{"compound": "2H-BaMnO3", "space_group": "P63/mmc", "method": "a test of r2SCAN's magnetic order (no splitting calculated)", "mean altermagnetic spin-splitting energy calculated with the HSE06 hybrid functional [eV]": 0.000}
{"compound": "NiRhZnAl", "space_group": "R3m", "method": "r²SCAN", "density [g/cm3]": 8.43, "formation energy with respect to competing phases [meV atom⁻¹]": 56, "cohesive energy [eV/atom]": 4.44, "electronic density of states at the Fermi level N(EF) [per eV per atom]": 0.51}
{"compound": "SbS24I3", "space_group": "R3m", "method": "r2SCAN+D4", "enthalpy of formation [eV/atom]": -0.05}
{"compound": "KMnVO4", "space_group": "P321", "system": "gap: HSE06, wavelength: 589, thickness: 500", "method": "r2SCAN+U with independent particles and HSE06's gap, where absorption reaches 1 per μm", "absorption onset (α = 1 μm⁻¹) [eV]": 4.12}
{"compound": "ScNbC2(110) surface", "space_group": "P4/mmm", "method": "r²SCAN", "surface energy per unit area [J/m2]": 1.49}
{"compound": "KBi2OF5", "space_group": "Cccm", "method": "PBE", "calculated band gap Eg [eV]": 2.86}
{"compound": "Ba3PtPo2", "space_group": "P-3m1", "method": "r2SCAN+rVV10", "enthalpy of formation [eV/atom]": -1.43}
{"compound": "Ac4Pd5Bi", "space_group": "Immm", "system": "(001) surface", "method": "RPBE", "H adsorption energy (RPBE) [eV]": -0.17}